DFT results

BaPb2As2 (space group R-3m)
functional: r2SCAN+rVV10
nearest-neighbour Pb–As distance: 2.88 angstrom
nearest-neighbour Ba–As distance: 3.27 angstrom

ordered YGa1.5Al0.5 (space group Fmmm)
functional: r²SCAN
imaginary dielectric function ε2 (interband only) at 0.5 eV: 16
imaginary dielectric function ε2 (interband only) at 0.75 eV: 10
imaginary dielectric function ε2 (interband only) at 1 eV: 8.6
imaginary dielectric function ε2 (interband only) at 1.25 eV: 13
imaginary dielectric function ε2 (interband only) at 1.5 eV: 21
imaginary dielectric function ε2 (interband only) at 2 eV: 17

K4Nb2S11 (space group Pca21)
functional: r2SCAN+rVV10
ΔEf: -1.1 eV/atom

Ba2F8In (space group P-1)
functional: r²SCAN
average net Bader charge per Ba atom: 1.75 e
average net Bader charge per In atom: 2.18 e
average net Bader charge per F atom: -0.71 e

AsKZn (space group P-6m2)
functional: r2SCAN+rVV10
average net Bader charge per K atom: 0.77 e
average net Bader charge per Zn atom: 0.35 e
average net Bader charge per As atom: -1.12 e

Co7Ni3 (space group Amm2)
functional: r²SCAN
C11: 293 GPa
C12: 161 GPa
C13: 190 GPa
C22: 299 GPa
C23: 187 GPa
C33: 288 GPa

BaFeLaO4 (space group Pnma)
functional: HSE06
computed lowest direct bandgap: 3.59 eV

Cs2Sn3I8 (space group C2/m)
functional: r2SCAN+rVV10
per-atom electron population of the occupied Cs(5p) states: 6.0
centroid of the occupied Cs 5p PDOS (E_VBM = 0): -7.96 eV
per-atom electron population of the occupied Sn(5s) states: 2.0
centroid of the occupied Sn 5s PDOS (E_VBM = 0): -5.19 eV
per-atom electron population of the occupied Sn(5p) states: 1.6
per-atom electron population of the occupied I(5p) states: 5.4

La2Te5YZn (space group Cmc21)
functional: r2SCAN+rVV10
N(EF): 0.24 per eV per atom

Fr2NaUCl6 (space group Fm-3m)
functional: r2SCAN+U
E(VB) − E(VB−1) in the spin channel of the valence-band maximum: 0.00 eV

C17H13NO4 (space group P21)
functional: r2SCAN+rVV10
Bader volume averaged over C sites: 10.2 Å^3
Bader volume averaged over H sites: 5.6 Å^3
Bader volume averaged over O sites: 17.0 Å^3
Bader volume averaged over N sites: 13.0 Å^3

Ba3Ag4Au4 (space group Immm)
functional: r²SCAN
reflectance at a wavelength of 450 nm: 42 %
reflectance at a wavelength of 550 nm: 52 %
reflectance at a wavelength of 633 nm: 56 %
reflectance at a wavelength of 650 nm: 58 %